Within r2SCAN, SrIrF6 [P-1] is found to have an electron density-of-states effective mass of 7.5 m₀, a conduction-band effective DOS at room temperature of 5.2e+20 cm^-3, an energy of the next same-spin conduction band above the lowest conduction band of 2.85 eV, an energy of the opposite-spin conduction band minimum above the CBM of 2.60 eV, a mh of 24 m₀ and a valence band DOS mass of 19 m₀. Within r2SCAN+U, CoTa2O6 [P42/mnm] is found to have a net spin moment of 0.0 Bohr magnetons per atom. orthorhombic BaTi₂F₁₁ [#46] was studied in r2SCAN, where its barium 5p occupation number per atom equals 6.0, its occupied Ba 5p band centre relative to the VBM equals -8.22 eV, its titanium 3d occupation number per atom equals 1.7, its occupied Ti 3d band centre relative to the VBM equals -2.82 eV, its fluorine 2p occupation number per atom equals 5.5 and its occupied F 2p band centre relative to the VBM equals -1.73 eV. FrFeSe2 [C2/c] was studied in r2SCAN, where its molecular-field ordering temperature equals 1660 K, its Weiss temperature θW equals -1850 K, its magnon bandwidth W equals 196 meV, its maximum magnon velocity equals 86 km s⁻¹ and its lowest spin-wave speed c_min equals 8.1 km s⁻¹. V₂AlC MAX phase [#194] was studied in r2SCAN, where its magnitude of CQ(Al) equals 12.2 MHz, its highest ν_NQR(Al) equals 3.65 MHz, its C-site Vzz equals 0.14 ×10²¹ V/m² and its carbon electric field gradient (EFG) asymmetry parameter equals 0.00. Ti4InBi [Cmmm] was studied in r2SCAN, where its stiffness coefficient c44 equals 89.7 GPa, its stiffness coefficient c55 equals 3.1 GPa and its stiffness coefficient c66 equals 78.5 GPa. Within r2SCAN, monoclinic Ca(BF₄)F [#15] (remark: elastically unstable) is found to have a stiffness coefficient c44 of -0.7 GPa, a stiffness coefficient c55 of 35.4 GPa, a stiffness coefficient c66 of 4.7 GPa, a stiffness coefficient c15 of -23.0 GPa, a stiffness coefficient c25 of -0.1 GPa and a stiffness coefficient c35 of 9.7 GPa. Within r2SCAN, rhombohedral PbTiO₃ [#148] is found to have a Ti–O nearest-neighbor distance of 1.95 Å and a Pb–O nearest-neighbor distance of 2.23 Å. Within r2SCAN, cubic Sr₃Rh₄Sn₁₃ [#223] is found to have a DOS(EF) (with SOC) of 0.47 per eV per atom. Within r2SCAN, B32 LiCd is found to have a mean net atomic charge of Li from Bader analysis of 0.86 e and a mean net atomic charge of Cd from Bader analysis of -0.86 e. Within r2SCAN, rhombohedral Li₆UO₆ [#166] is found to have a stiffness coefficient c11 of 149 GPa, a stiffness coefficient c12 of 62.4 GPa, a stiffness coefficient c13 of 42.3 GPa, a stiffness coefficient c33 of 163 GPa, a stiffness coefficient c44 of 41.6 GPa and a stiffness coefficient c14 of 18.4 GPa. hexagonal Ti₄GeAsN₂ [#187] was studied in r2SCAN, where its Ti–N nearest-neighbor distance equals 2.11 Å, its Ti–As nearest-neighbor distance equals 2.58 Å and its Ti–Ge nearest-neighbor distance equals 2.71 Å.